Computed values

Calculations on a neutral gallium antisite on the antimony site in GaSb-I (32-atom cell, Sb-rich) with DFT (PBE) (remark: doubtful) yield an E_form of 1.45 eV. Calculations on a neutral vacant oxygen site (site 11 of 11) in O5 Ta2 [Cm] (42-atom cell, Ta-rich) with DFT (PBEsol) yield an E_form of 0.61 eV. Calculations on a neutral S vacancy in stannite Cu2ZnGeS4 [I-42m] (32-atom cell, from the pure elements) with BLYP+D3(BJ) (remark: doubtful: it includes the strain energy of another functional's geometry) yield an E_form of 2.72 eV. With MACE-MPA-0 (machine-learned potential), we obtain for the neutral vacancy (site 1 of 2) in 4H-Ge (32-atom cell, from the pure elements) an E_form of 1.88 eV. Calculations on a neutral N vacancy (site 3 of 4) in Ga3AlN4 [Pm] (32-atom cell, from the pure elements) with DFT-LDA (remark: doubtful: it includes the strain energy of another functional's geometry) yield an E_form of 4.65 eV. Calculations on a neutral Ge vacancy (site 2 of 2) in Ge3SiO8 [C2] (24-atom cell, from the pure elements) with PBE+D3 (remark: doubtful: it includes the strain energy of another functional's geometry) yield an E_form of 10.98 eV. With r2SCAN meta-GGA, we obtain for a neutral bismuth antisite on the tellurium site (next to 3 Ge) in a sheet of Bi2 Ge1 Te4 (under +1% of biaxial strain in its plane, 28-atom cell, from the pure elements) (remark: doubtful: it includes the strain energy of another functional's geometry) an E_form of 1.01 eV. With r2SCAN meta-GGA, we obtain for a neutral Li interstitial in diamond cubic Si [Fd-3m] (54-atom cell, from the pure elements) (remark: doubtful: it includes the strain energy of another functional's geometry) an E_form of 0.45 eV. Calculations on a neutral antimony antisite on the aluminum site (next to 4 Sb) in ordered Ga0.75Al0.25Sb0.5As0.5 [Pmm2] (32-atom cell, from the pure elements) with PET-OMat-S (machine-learned potential) yield an E_form of 1.67 eV. Calculations on a neutral vacant nitrogen site (next to 5 Ta) in ordered Ta0.5Nb0.5N [Pm] (24-atom cell, from the pure elements) with DFT (PBE) yield an E_form of 3.29 eV. With MACE-MPA-0 (machine-learned potential), we obtain for the neutral oxygen interstitial in Mg1 Si2 [R-3m] (48-atom cell, Mg-rich) an E_form of -4.41 eV. Calculations on a neutral Al-on-Ga antisite (site 3 of 5) in Ga5AlN6 [Cm] (24-atom cell, from the pure elements) with PET-OMat-S+D3(BJ) (machine-learned potential) yield an E_form of -1.83 eV. Calculations on a neutral Pd-on-Si antisite (site 1 of 2) in Pd2Si [P31m] (27-atom cell, Si-rich) with r2SCAN meta-GGA (remark: doubtful: it includes the strain energy of another functional's geometry) yield an E_form of 3.12 eV. Calculations on a neutral vacant silicon site (10-fold site) in Si6 Ta2 Zr1 [C222] (36-atom cell, from the pure elements) with vdW-DF (remark: doubtful: it includes the strain energy of another functional's geometry) yield an E_form of 1.93 eV. Calculations on a neutral Al-on-Sc antisite (site 2 of 2) in Sc2GaAlO6 [R3] (40-atom cell, from the pure elements) with MACE-MPA-0+D3(BJ) (machine-learned potential) yield an E_form of 1.58 eV. Calculations on a neutral arsenic antisite on the aluminum site in Al1 As3 Ga2 [Cm] (30-atom cell, from the pure elements) with DFT (PBE) (remark: doubtful: it includes the strain energy of another functional's geometry) yield an E_form of 2.20 eV. With DFT (PBE), we obtain for a neutral vacant titanium site in C3 Hf2 Ti1 [P-3m1] (24-atom cell, from the pure elements) (remark: doubtful: it includes the strain energy of another functional's geometry) an E_form of 8.90 eV. With DFT (PBEsol), we obtain for a neutral silicon antisite on the carbon site (next to 3 Si and 1 V) in C2 Si1 V1 [P63mc] (32-atom cell, from the pure elements) an E_form of 2.39 eV. With PET-OMat-S+D3(BJ) (machine-learned potential), we obtain for a neutral gallium antisite on the indium site in ordered In0.25Ga0.75Se0.5S0.5 [P3m1] (32-atom cell, from the pure elements) an E_form of -0.29 eV. Calculations on a neutral vacant titanium site (next to 6 N) in C1 N2 Ti3 [P-3m1] (24-atom cell, from the pure elements) with r2SCAN+D3(BJ) yield an E_form of 4.39 eV. With DFT (PBEsol), we obtain for a neutral vacant oxygen site (next to 1 Hf and 1 Ti) in ordered PbHf0.5Ti0.5O3 [P4mm] (30-atom cell, from the pure elements) an E_form of 5.04 eV. Calculations on the neutral hydrogen interstitial in C1 Sn1 [I-4m2] (under -1.5% of biaxial strain in the (001) plane, 32-atom cell, Sn-rich) with DFT (PBEsol) yield an E_form of 1.88 eV. With DFT (PBEsol), we obtain for a neutral vacant antimony site in Hg1 Pd2 Sb1 [Fm-3m] (32-atom cell, from the pure elements) (remark: doubtful: it includes the strain energy of another functional's geometry) an E_form of 1.63 eV. With DFT (PBE), we obtain for a neutral vacant indium site in In1 O3 Sc1 [R32] (40-atom cell, from the pure elements) an E_form of 7.78 eV.